Simulation summary

We ran LAK on r2SCAN geometries on a Zn atom (bonded to 4 O at 1.93 to 2.01 Å) in amorphous InGaZnO4 (defect-free, quenched sample 2) (remark: such values missed their lab check; a learned potential made the glass) and found that its quadrupole coupling C_Q of ⁶⁷Zn is 22.3 MHz.
When S on O's site in α-quartz SiO2 (P3221) (charge +1, spin 1/2, about C1 symmetry, nucleus: S with 2 Si at 2.17 to 2.18 Å, part of the defect and with the most spin) is calculated with r2SCAN on HSE06 geometries, the quadrupole coupling eQVzz/h of ³³S is -30.5 MHz and the net spin on the atom (in its Voronoi cell) is 0.789 electrons.